DFT results

## CuAu-type MgIn
r2SCAN+rVV10 results
crystal density: 5.16 g cm⁻³
cohesive energy E_c: 2.37 eV/atom
N(E_F): 0.352 per eV per atom

## zinc-blende SiC
r²SCAN results
crystal density: 3.22 g cm⁻³
cohesive energy E_c: 6.44 eV/atom
experimental value: density = 3.22 g/cm³ (3C, 300 K), cohesive energy = 1227 kJ/mol (β, 0 K, from formation enthalpies)